Simulation summary

## (Zn, Si)-codoped w-AlN with Zn on 8.33% and Si on 8.33% of cation sites, (0001) epitaxial film, +1% biaxial strain, alloy modeled by one Al40Zn4Si4N48 SQS
PBEsol results
remark: the same calculation in r2SCAN+rVV10 missed its lab check
kt^2: 8.6 %

## wurtzite GaN with substitutional Mg on 6.25% of cations, charge-compensated by N vacancies on 2.08% of the N sublattice, σ = 0, single SQS configuration, Ga45Mg3N47
LDA results
remark: not checked against measurements
kt^2: 2.1 %